Computed values

[r2SCAN+rVV10] PbHgI₄ (P1, triclinic): volume = 41.4 Å³ per atom
[r²SCAN] ScCr₃Se₄S₂ (P1̄, triclinic): volume = 20.5 Å³ per atom